Si_C in TiNb3CN3 (No. 221) (1 of 4 replaced) was studied in AM05 (remark: doubtful: it includes the strain energy of another functional's geometry), where its substitution energy E_sub equals 4.10 eV.
Within HSE06, S_O in Ca4OCl6 (No. 186) (1 of 4 replaced) is found to have a substitution energy E_sub of 2.94 eV.
Mg_Ag (next to 5 Ag and 7 Al) in Ag4Al5 (No. 12) (1 of 12 replaced) was studied in PET-OMat-S (machine-learned potential), where its substitution energy E_sub equals 0.05 eV.
Within r2SCAN, Y_Ta (site 2 of 2) in 4H(b)-TaSe2 (1 of 12 replaced) (remark: doubtful: it includes the strain energy of another functional's geometry) is found to have a substitution energy E_sub of -1.09 eV.
Within HSE06, Li substituting for Ag in Pd5Au2Ag (Pbam) (1 in 4) is found to have a substitution energy E_sub of -1.11 eV.
Ge substituting for Al in chalcopyrite CuAlS2 (I-42d) (1 in 8) was studied in r2SCAN, where its substitution energy E_sub equals 3.32 eV.
Rh_Cu in delafossite LaCuO2 (No. 166) (1 of 8 replaced) was studied in BLYP (remark: doubtful: it includes the strain energy of another functional's geometry), where its substitution energy E_sub equals 1.65 eV.
Mn_Au in Au2AgAlTe4 (No. 121) (1 of 8 replaced) was studied in SevenNet-l3i5 (machine-learned potential), where its substitution energy E_sub equals -0.41 eV.